First-principles data

HSE06 predicts that the (010) surface of CsNbB2O6 (Pmn21) (ending in O over Cs and Nb, from the bulk band edges) has an E_vac − E_CBM of 2.03 eV.

r2SCAN+rVV10 gives KIn2TaCl8 (P-1, triclinic) an energy of exfoliation of 12.4 meV/Å^2, an E_exf per atom of 71 meV per atom and a depth of the monolayer valence band maximum below the vacuum level of 5.90 eV.

r²SCAN predicts that germanium dissolved at low concentration in TmMn12 (I-4m2, tetragonal) (remark: it replaces Mn) has a heat of solution ΔH_sol at the solubility limit of 1.19 eV and a misfit volume ΔV of -1.4 Å³ per solute atom.

r²SCAN predicts that BaSr2MgSi2O8(11-20) surface (P-3m1, trigonal) (2 O termination above BaSr2MgSi2O4) has a computed electronic band gap of the surface of 4.04 eV.